Calculated properties

Q: What does r2SCAN give for ZrNi2Si2 [P4/nmm] (remark: metallic, and in good metals electrons carry most of the heat)?
A: The bulk/shear modulus ratio is 2.44, the longitudinal sound velocity is 6.67 km s⁻¹, the v_t is 3.44 km s⁻¹, the average sound velocity is 3.85 km s⁻¹, the Θ_D is 481 K and the glass limit of κ_lat is 1.3 W/m-K.

Task: estimate the r2SCAN result for Ca3MgPd4 [P4/mmm] (remark: metallic, and in good metals electrons carry most of the heat).
Answer: bulk/shear modulus ratio 2.72, longitudinal sound velocity 4.12 km s⁻¹, v_t 2.05 km s⁻¹, average sound velocity 2.30 km s⁻¹, Θ_D 252 K and glass limit of κ_lat 0.62 W/m-K

Task: estimate the r2SCAN result for Ca3Mn3N5 [P-1].
Answer: bulk/shear modulus ratio 2.16, longitudinal sound velocity 6.46 km s⁻¹, v_t 3.46 km s⁻¹, average sound velocity 3.86 km s⁻¹, Θ_D 484 K and glass limit of κ_lat 1.3 W/m-K

Q: What does r2SCAN give for Ca5PdAu4 [P4/mmm] (remark: metallic, and in good metals electrons carry most of the heat)?
A: The bulk/shear modulus ratio is 2.40, the longitudinal sound velocity is 3.34 km s⁻¹, the v_t is 1.73 km s⁻¹, the average sound velocity is 1.94 km s⁻¹, the Θ_D is 202 K and the glass limit of κ_lat is 0.47 W/m-K.

Task: estimate the r²SCAN+rVV10 result for C12H15ClO3 [P-1].
Answer: bulk/shear modulus ratio 1.96, longitudinal sound velocity 3.98 km s⁻¹, v_t 2.19 km s⁻¹, average sound velocity 2.45 km s⁻¹, Θ_D 353 K and glass limit of κ_lat 1.1 W/m-K

Q: What does r2SCAN give for VMoMn4 [C2] (remark: metallic, and in good metals electrons carry most of the heat)?
A: The bulk/shear modulus ratio is 1.17, the longitudinal sound velocity is 5.24 km s⁻¹, the v_t is 3.31 km s⁻¹, the average sound velocity is 3.64 km s⁻¹, the Θ_D is 455 K and the glass limit of κ_lat is 1.2 W/m-K.

Q: What does r2SCAN give for CuZn3Al12 [P4/mmm] (remark: metallic, and in good metals electrons carry most of the heat)?
A: The bulk/shear modulus ratio is 2.67, the longitudinal sound velocity is 5.96 km s⁻¹, the v_t is 2.98 km s⁻¹, the average sound velocity is 3.34 km s⁻¹, the Θ_D is 399 K and the glass limit of κ_lat is 1.1 W/m-K.

Task: estimate the r2SCAN result for K3ScSi2O7 [P6_3/mmc].
Answer: bulk/shear modulus ratio 1.72, longitudinal sound velocity 7.86 km s⁻¹, v_t 4.50 km s⁻¹, average sound velocity 5.00 km s⁻¹, Θ_D 612 K and glass limit of κ_lat 1.6 W/m-K

Q: What does r2SCAN give for LaYNi2Ge4 [Amm2] (remark: metallic, and in good metals electrons carry most of the heat)?
A: The bulk/shear modulus ratio is 2.04, the longitudinal sound velocity is 4.92 km s⁻¹, the v_t is 2.68 km s⁻¹, the average sound velocity is 2.99 km s⁻¹, the Θ_D is 337 K and the glass limit of κ_lat is 0.82 W/m-K.

Q: What does r2SCAN give for Sc3NiIr2Al3 [P-62m] (remark: metallic, and in good metals electrons carry most of the heat)?
A: The bulk/shear modulus ratio is 4.40, the longitudinal sound velocity is 4.94 km s⁻¹, the v_t is 2.06 km s⁻¹, the average sound velocity is 2.33 km s⁻¹, the Θ_D is 273 K and the glass limit of κ_lat is 0.78 W/m-K.

Task: estimate the r2SCAN result for LaAlH6 [R-3m].
Answer: bulk/shear modulus ratio 1.46, longitudinal sound velocity 5.98 km s⁻¹, v_t 3.58 km s⁻¹, average sound velocity 3.96 km s⁻¹, Θ_D 553 K and glass limit of κ_lat 1.6 W/m-K

Q: What does r²SCAN+U give for Pb2CoTeO6 [P-1]?
A: The bulk/shear modulus ratio is 3.88, the longitudinal sound velocity is 4.56 km s⁻¹, the v_t is 2.00 km s⁻¹, the average sound velocity is 2.25 km s⁻¹, the Θ_D is 286 K and the glass limit of κ_lat is 0.86 W/m-K.

Q: What does r2SCAN give for Zr5TaGe4 [P4/m] (remark: metallic, and in good metals electrons carry most of the heat)?
A: The bulk/shear modulus ratio is 1.56, the longitudinal sound velocity is 5.69 km s⁻¹, the v_t is 3.34 km s⁻¹, the average sound velocity is 3.70 km s⁻¹, the Θ_D is 414 K and the glass limit of κ_lat is 0.97 W/m-K.

Q: What does r²SCAN+U give for tokyoite (Ba2MnV2O8(OH))?
A: The bulk/shear modulus ratio is 2.10, the longitudinal sound velocity is 5.29 km s⁻¹, the v_t is 2.85 km s⁻¹, the average sound velocity is 3.18 km s⁻¹, the Θ_D is 396 K and the glass limit of κ_lat is 1.1 W/m-K.

Q: What does r²SCAN+rVV10 give for Sr(H2SO4)(HSO4)2 [P-1]?
A: The bulk/shear modulus ratio is 1.47, the longitudinal sound velocity is 4.13 km s⁻¹, the v_t is 2.47 km s⁻¹, the average sound velocity is 2.73 km s⁻¹, the Θ_D is 359 K and the glass limit of κ_lat is 0.98 W/m-K.

Q: What does r2SCAN give for Hf5Fe4Ru [P4/mmm] (remark: metallic, and in good metals electrons carry most of the heat)?
A: The bulk/shear modulus ratio is 1.88, the longitudinal sound velocity is 4.71 km s⁻¹, the v_t is 2.63 km s⁻¹, the average sound velocity is 2.93 km s⁻¹, the Θ_D is 348 K and the glass limit of κ_lat is 0.88 W/m-K.

Task: estimate the r2SCAN result for Sr3Al4O9 [P-1].
Answer: bulk/shear modulus ratio 2.39, longitudinal sound velocity 6.17 km s⁻¹, v_t 3.20 km s⁻¹, average sound velocity 3.58 km s⁻¹, Θ_D 438 K and glass limit of κ_lat 1.2 W/m-K

Task: estimate the r2SCAN result for NH4MnAs3S6 [R3].
Answer: bulk/shear modulus ratio 1.74, longitudinal sound velocity 3.60 km s⁻¹, v_t 2.05 km s⁻¹, average sound velocity 2.28 km s⁻¹, Θ_D 258 K and glass limit of κ_lat 0.62 W/m-K

Q: What does r2SCAN give for V2NiRh5 [I4/mmm] (remark: metallic, and in good metals electrons carry most of the heat)?
A: The bulk/shear modulus ratio is 1.75, the longitudinal sound velocity is 6.62 km s⁻¹, the v_t is 3.77 km s⁻¹, the average sound velocity is 4.19 km s⁻¹, the Θ_D is 529 K and the glass limit of κ_lat is 1.4 W/m-K.

Q: What does r²SCAN+rVV10 give for Rb2ZnI4 [P2_1/m]?
A: The bulk/shear modulus ratio is 2.60, the longitudinal sound velocity is 2.06 km s⁻¹, the v_t is 1.04 km s⁻¹, the average sound velocity is 1.16 km s⁻¹, the Θ_D is 99 K and the glass limit of κ_lat is 0.19 W/m-K.

Q: What does r²SCAN+rVV10 give for CaCl2·6H2O [P321]?
A: The bulk/shear modulus ratio is 2.19, the longitudinal sound velocity is 5.00 km s⁻¹, the v_t is 2.67 km s⁻¹, the average sound velocity is 2.98 km s⁻¹, the Θ_D is 417 K and the glass limit of κ_lat is 1.3 W/m-K.

Task: estimate the r²SCAN+rVV10 result for RbAg2SbS4 [P3_221].
Answer: bulk/shear modulus ratio 2.64, longitudinal sound velocity 3.60 km s⁻¹, v_t 1.80 km s⁻¹, average sound velocity 2.02 km s⁻¹, Θ_D 203 K and glass limit of κ_lat 0.45 W/m-K

Q: What does r²SCAN+U give for Cu2ScCrO4 [P-3m1]?
A: The bulk/shear modulus ratio is 2.90, the longitudinal sound velocity is 6.83 km s⁻¹, the v_t is 3.32 km s⁻¹, the average sound velocity is 3.73 km s⁻¹, the Θ_D is 487 K and the glass limit of κ_lat is 1.4 W/m-K.

Q: What does r2SCAN give for Y2Ru2In [Immm] (remark: metallic, and in good metals electrons carry most of the heat)?
A: The bulk/shear modulus ratio is 2.74, the longitudinal sound velocity is 4.56 km s⁻¹, the v_t is 2.26 km s⁻¹, the average sound velocity is 2.54 km s⁻¹, the Θ_D is 272 K and the glass limit of κ_lat is 0.66 W/m-K.

Task: estimate the r²SCAN+rVV10 result for C14H18Cl2HgN2 [P-4b2].
Answer: bulk/shear modulus ratio 3.13, longitudinal sound velocity 3.02 km s⁻¹, v_t 1.43 km s⁻¹, average sound velocity 1.61 km s⁻¹, Θ_D 220 K and glass limit of κ_lat 0.69 W/m-K

Task: estimate the r2SCAN result for Ti3Ta2MoB4 [Amm2] (remark: metallic, and in good metals electrons carry most of the heat).
Answer: bulk/shear modulus ratio 1.33, longitudinal sound velocity 7.22 km s⁻¹, v_t 4.42 km s⁻¹, average sound velocity 4.88 km s⁻¹, Θ_D 639 K and glass limit of κ_lat 1.7 W/m-K

Q: What does r²SCAN+rVV10 give for BiMgAuTe3 [P2_1/m] (remark: metallic, and in good metals electrons carry most of the heat)?
A: The bulk/shear modulus ratio is 2.40, the longitudinal sound velocity is 2.66 km s⁻¹, the v_t is 1.37 km s⁻¹, the average sound velocity is 1.54 km s⁻¹, the Θ_D is 148 K and the glass limit of κ_lat is 0.32 W/m-K.

Task: estimate the r2SCAN result for CaAgSe2 [P4/mmm] (remark: metallic, and in good metals electrons carry most of the heat).
Answer: bulk/shear modulus ratio 2.28, longitudinal sound velocity 4.16 km s⁻¹, v_t 2.19 km s⁻¹, average sound velocity 2.45 km s⁻¹, Θ_D 254 K and glass limit of κ_lat 0.58 W/m-K

Task: estimate the r²SCAN+rVV10 result for AgGaSnSe4 [I-4].
Answer: bulk/shear modulus ratio 2.03, longitudinal sound velocity 3.22 km s⁻¹, v_t 1.75 km s⁻¹, average sound velocity 1.96 km s⁻¹, Θ_D 195 K and glass limit of κ_lat 0.42 W/m-K

Task: estimate the r2SCAN result for LaYCu3 [Cmcm] (remark: metallic, and in good metals electrons carry most of the heat).
Answer: bulk/shear modulus ratio 4.84, longitudinal sound velocity 3.70 km s⁻¹, v_t 1.49 km s⁻¹, average sound velocity 1.69 km s⁻¹, Θ_D 182 K and glass limit of κ_lat 0.49 W/m-K

Task: estimate the r²SCAN+rVV10 result for W3MoTe2Se2S4 [P3m1] (remark: metallic, and in good metals electrons carry most of the heat).
Answer: bulk/shear modulus ratio 1.44, longitudinal sound velocity 3.60 km s⁻¹, v_t 2.16 km s⁻¹, average sound velocity 2.39 km s⁻¹, Θ_D 260 K and glass limit of κ_lat 0.59 W/m-K

Q: What does r2SCAN give for ZrTi4Ir [C2/m] (remark: metallic, and in good metals electrons carry most of the heat)?
A: The bulk/shear modulus ratio is 2.05, the longitudinal sound velocity is 5.41 km s⁻¹, the v_t is 2.94 km s⁻¹, the average sound velocity is 3.28 km s⁻¹, the Θ_D is 378 K and the glass limit of κ_lat is 0.94 W/m-K.